Calculated properties

Hf4 N2 Zn1 in R-3m by r2SCAN -> volume per atom 15.4 Å³/atom
Cl2 S1 Sc2 in R-3m by r2SCAN -> volume per atom 21.4 Å³/atom